DFT results

Formula & Symmetry & Theory & Result \\
\hline
MgPdIn4 & I4/mcm & anisotropic Eliashberg theory in r2SCAN & T$_{c}$ (anisotropic Eliashberg, r2SCAN, any SOC correction included) 0.9 K \\
AgCuGeHgSe$_{4}$ & I$\bar{4}$, no. 82 & r2SCAN+rVV10 & ΔE$_{f}$ -0.26 eV/atom \\
AlCa$_{2}$Pd$_{3}$ & R$\bar{3}$m, no. 166 & r2SCAN & RMS Fermi velocity v$_{F}$,rms 5.93 10⁵ m/s; unscreened plasma frequency along a 3.85 eV; plasma frequency along the b axis 3.85 eV; c-axis plasma energy ħω_p 5.42 eV \\
Fe$_{5}$Ni$_{4}$ & I4/mmm, no. 139 & r2SCAN & bulk modulus K 191 GPa \\